Simulation summary

compound, space group, case, functional, remark, result
FrKNaAs, P-3m1, -, r2SCAN meta-GGA, doubtful: the gap is so narrow that the bands may be inverted, hole mass (harmonic mean over directions) 1.096 m_e
KLaZr2O6, "P4/mmm, no. 123", -, DFT (PBEsol), doubtful, hole mass (harmonic mean over directions) 1.584 m_e
TlAgMnSnI6, R3, -, DFT (PBEsol), -, hole mass (harmonic mean over directions) 0.611 m_e; largest spin moment on one atom 4.271 μB; median energy of the optical transitions 3.963 eV
SrTlO6Br, "P312, no. 149", on the lattice of SrTlO6I, MN15-L, doubtful, hole mass (harmonic mean over directions) 7.452 m_e
CsKTl2Se4, "I4, no. 79", -, r2SCAN meta-GGA, -, hole mass (harmonic mean over directions) 0.710 m_e; energy relative to the I422 order with 100% unlike pairs -2.746 meV/atom
Ca2Bi2O7, "C2/m, no. 12", -, r2SCAN meta-GGA, doubtful, hole mass (harmonic mean over directions) 2.629 m_e
C4H10N4O2, P-1, at 4 GPa, HSE06+D3, doubtful, hole mass (harmonic mean over directions) 5.944 m_e
NaHgSe, C2/m, +2% uniaxial strain along [001], r2SCAN meta-GGA, -, hole mass (harmonic mean over directions) 0.540 m_e